Simulation summary

| Crystal | Case | Theory | Remark | log10 of an upper bound on the high-pressure rate constant in s⁻¹ at 200 °C | log10 of an upper bound on the high-pressure rate constant in s⁻¹ at 300 °C | log10 of an upper bound on the high-pressure rate constant in s⁻¹ at 400 °C |
|---|---|---|---|---|---|---|
| gas-phase reaction ZrCl3(NHiPr) → ZrCl3 + NHiPr | - | a collision-limit estimate on CCSD(T)//PBE0-D3(BJ) | not checked against measurements | -25.2 | -17.4 | -11.8 |
| gas-phase reaction InMe2Cl → InMeCl + Me | - | a collision-limit estimate on CCSD(T)//PBE0-D3(BJ) | not checked against measurements | -10.5 | -5.5 | -1.9 |
| gas-phase reaction HfF4(thf) → HfF4 + THF | thf: tetrahydrofuran | a collision-limit estimate on CCSD(T)//PBE0-D3(BJ) | not checked against measurements | 6.0 | 8.0 | 9.4 |
| gas-phase reaction Zr(NEt2)4 → Zr(NEt2)3 + NEt2 | - | a collision-limit estimate on ωB97M(2)//PBE0-D3(BJ) | not checked against measurements | -20.4 | -13.2 | -8.2 |
| gas-phase reaction Y(triaz)3 → Y(triaz)2 + triaz | triaz: 1,3-diisopropyltriazenido | a collision-limit estimate on r2SCAN-D4//PBE0-D3(BJ) | not checked against measurements; the functionals disagree widely | -25.5 | -16.8 | -10.7 |
| gas-phase reaction ScCl2(NEt2) → ScCl2 + NEt2 | - | a collision-limit estimate on CCSD(T)//PBE0-D3(BJ) | not checked against measurements | -24.2 | -16.6 | -11.2 |
| gas-phase reaction SiPh(NMe2)3 → Si(NMe2)3 + Ph | - | a collision-limit estimate on r2SCAN-D4//PBE0-D3(BJ) | not checked against measurements | -22.5 | -15.0 | -9.7 |
| the gas-phase reaction TeHMe → TeH + Me | - | a collision-limit estimate on r2SCAN-D4//PBE0-D3(BJ) | not checked against measurements; spin-orbit coupling is treated only roughly | -5.5 | -1.6 | 1.1 |